Calculated properties

When [SbCl₅(H₂O)](aq) (S = 0 state in an octahedral environment) is calculated with B3LYP-D4/C-PCM with no outer waters, the shortest bond length from Sb to Cl is 2.379 Å, the longest bond length from Sb to Cl is 2.398 Å and the bond length from Sb to water is 2.255 Å.